According to r2SCAN+rVV10, ZnGa2Te2S2 (space group C2) has a zz component of the S electric-field-gradient tensor in its principal axis system of -10.7 ×10²¹ V/m², a sulfur electric field gradient (EFG) asymmetry parameter of 0.39, a modulus of the sulfur nuclear quadrupole coupling e²Qq/h of 17.9 MHz and a highest zero-field quadrupole resonance frequency of the S nuclei of 9.20 MHz.